First-principles data

bare monoclinic-phase HfO₂ (001) substrate, surface O atom (bonded to 2 Hf, and to Si of the adsorbate; 0.1 Å above the adsorbate-free surface's top heavy atom) beside reacted Si(OEt)4 (split into C6H15O3Si (on Hf and O) and C2H5O (on Hf)), coverage 0.95 per nm² / r2SCAN on r2SCAN+rVV10 geometries (remark: the surface is metastable, as it has a lower form; other products may be lower) / Bader charge on O in the ground state: -1.51 e / Bader charge of O with the core hole (hole charge included): -0.86 e